Computed values

PBE gives LaMnCrGe2 (space group I-4m2) (remark: not the ground state) a density of states N(E) averaged over approximately EF ± 0.2 eV of 0.930 states/eV per atom, a spin polarization ratio near the Fermi energy of -37.24 % and a largest atomic spin magnetic moment of 2.592 Bohr magnetons.